First-principles data

W2MoTaS8 (P-6m2, #187) | r2SCAN (remark: doubtful) | density of states within about 0.4 eV of the Fermi level 0.169 states/eV per atom